Calculated properties

Compound  Space group  Case  Functional  Electron affinity [eV]
(102)-oriented ordered Hf0.5Zr0.5O2 surface  P-4m2  a half layer of O termination above a half layer of O and Hf, from the bulk band edges  HSE06  3.07